compound, space group, system, functional, remark, result
CaMgRb₂F₆, "Fm3̄m, no. 225", -, PBEsol, -, effective mass of electrons 0.48 m_0
SnMn₃, "Pm3̄n, no. 223", -, BEEF-vdW, not the ground state, ΔE_f 0.20 eV/atom
Co4PdPt3, P-6m2, on the lattice of Co4Ni3Pd, PBEsol, -, average distance from each atom to its closest neighbor 2.488 angstrom; mean Pt-site bond distance (CN = 12) 2.495 angstrom
Fe8Co4PbGe3, P-43m, -, r²SCAN, -, "C44 120.0 GPa; largest local magnetic moment (spin contribution) 2.921 Bohr magnetons; ν (Hill average) 0.318; v_L (polycrystal) 5.166 km/s; speed of sound (shear waves, polycrystal) 2.668 km/s; Debye temperature Θ_D from the average sound velocity 386.2 K"
Zn₄Mg₂SeTe₅, "P3m1, no. 156", -, PBEsol, -, ΔE_f -0.55 eV/atom
Ni₂RuAgC, "P4/mmm, no. 123", -, HSE06, -, bulk modulus B 221 GPa
Rh8Cu, I4/mmm, +3% shear strain between [001] and [100], r²SCAN, -, electronic density of states near the Fermi level (within about 0.2 eV) 1.641 states/eV per atom; E(ε) − E(0) 5.963 meV/atom; shear stress 4.650 GPa
ScCr2Ge2, I4/mmm, -1% biaxial strain in the (001) plane, PET-OMat-S (machine-learned potential), -, V/N 15.7 Å³/atom
PtNiBa₂Se₆, "P3̄m1, no. 164", -, WC, -, electronic density of states near the Fermi level (within about 0.2 eV) 0.397 states/eV per atom
Ga₂SSe₂, "Immm, no. 71", -, r²SCAN, -, crystal density 5.249 g/cc; average distance from each atom to its closest neighbor 2.498 angstrom; length of lattice vector a 3.533 angstrom; b 5.399 angstrom; lattice parameter c 10.93 angstrom; mean Ga-site bond distance (CN = 6) 2.568 angstrom
InAl2N2As, P3m1, -, vdW-DF2, -, V/N 17.1 Å³/atom
Sn₂Co₄Mo₃, "P3̄m1, no. 164", sheared by +1.12% between the [11̄00] and [0001] axes, HSE06, -, electronic density of states near the Fermi level (within about 0.2 eV) 0.379 states/eV per atom; spin polarization around the Fermi energy 32.40 %; largest local magnetic moment (spin contribution) 1.857 Bohr magnetons; E(ε) − E(0) 0.436 meV/atom; shear stress 0.858 GPa